Simulation summary

isolated Pd adatom at a close-packed step edge of Ag(100) by transition-state theory on r2SCAN+rVV10 (remark: this method missed its lab check on barriers) -> rate per path of descending the step by a hop (25 °C) 4.7e-08 s⁻¹, rate per path of descending the step by a hop (100 °C) 0.00046 s⁻¹, rate per path of descending the step by a hop (250 °C) 16 s⁻¹, rate per path of descending the step by a hop (400 °C) 5200 s⁻¹